AgMg2InS4 (Pmn21), temperature: 300, bands: hse06, carriers: holes, doping: 19 by strained cells' stresses (r2SCAN) -> P-wave modulus (AMSET input) 82 GPa